- Ti (P6_3/mmc, hexagonal), H_i center, at 1 bar H2, assuming no compound formation: RPBE on rescaled r2SCAN geometries (remark: beyond the dilute limit, so only a formal value) log10 of the solubility in H atoms per host atom (100 °C) 0.6, log10 of the solubility in H atoms per host atom (400 °C) -1.1, log10 of the solubility in H atoms per host atom (800 °C) -1.9
- t-ZrO2, Pd_i center: G0W0 from r2SCAN + r2SCAN relaxation energies (remark: a lower state may be missing; less sure for a partly filled d or f shell; the host's gap may be too narrow; not converged with the cell's size; not checked against measurements) transition level above valence band (+2/+1) 2.90 eV, transition level above valence band (+1/0) 3.32 eV